Compound, Symmetry, Theory, Fröhlich coupling constant α of the more strongly coupled carrier (r2SCAN phonons)
antiperovskite Li3OBr, Pm-3m, "r2SCAN's bands and phonons, by Fröhlich's formula", 3.8